Computed values

* interstitial F atom in the vicinity of the a-SiO2/a-InGaZnO4 interface, in a-InGaZnO4, 1.7 Å from interface 2, nearest neighbours 1 Ga + 1 Zn (q = +1) and 1 In + 1 Zn (q = -1): r2SCAN (remark: one site in one model; one charge is only metastable; the glass itself may hold the carrier; includes a wider rearrangement of the stack; involves a charge at which the stack's own anions bond to each other; the defect moves or rebonds away from this site; its depth differs with its charge; the same calculation in HSE06 missed its lab check) thermodynamic charge-state transition energy (+1/-1) measured from the valence band top of amorphous InGaZnO4 -0.04 eV
* interstitial O near the interface of amorphous Al2O3 on amorphous InGaZnO4, 4.4 Å into the amorphous InGaZnO4 from interface 1, bonded to 2 O at charge +2, bonded to 2 Ga + 1 Zn at charge -2: r2SCAN (remark: one site in one model; the glass itself may hold the carrier; includes a wider rearrangement of the stack; the defect moves or rebonds away from this site; its depth differs with its charge; the same calculation in HSE06 missed its lab check) thermodynamic charge-state transition energy (+2/0) measured from the valence band top of amorphous InGaZnO4 0.03 eV